{"compound": "rutile SnO2", "space_group": "P42/mnm", "system": "N on O's site next to interstitial H, charge 0, atom: Sn with 5 O at 2.06 to 2.08 Å and 1 N at 2.12 Å, 2.1 Å from the defect", "method": "r2SCAN meta-GGA", "Bader charge of Sn (ground state) [e]": 2.52, "change in the Bader charge of Sn (from the perfect crystal) [e]": -0.06}